The recoil ejection of Si(CH3)3 from the surface of amorphous SiO2 with 2.1 OSiMe3/nm² and 2.1 OH/nm² (kick along the outward normal to the group Si(CH3)3 as a whole, which has 1 Si-O bond to the surface and whose Si lies 2.09 Å below the highest atom, 1.45 nm² cell at 0 K, one trajectory after a recoil of 11.59 eV) was studied in r2SCAN molecular dynamics (remark: a learned potential made the glass), where its peak restoring force F_max on Si(CH3)3 equals 4.26 eV/Å, its Si(CH3)3 displacement along the outward normal at peak force equals 0.630 angstrom, its ejection angle from the surface normal as the Si(CH3)3 clears the surface equals 29 °, its lateral kinetic energy of Si(CH3)3 as it clears the surface equals 0.32 eV, its KE_rot + KE_vib of Si(CH3)3 as it clears the surface equals 0.20 eV and its Ek(slab) when the Si(CH3)3 gets clear of the surface equals 1.41 eV.